DFT results

[DFT-PBEsol] Y2ScBN4 (space group Cm): average nearest-neighbor distance at the 4-coordinate Y site = 2.264 Å
[DFT-PBEsol] Y2GaAl3N6 (space group Cm): average nearest-neighbor distance at the 4-coordinate Y site = 2.207 Å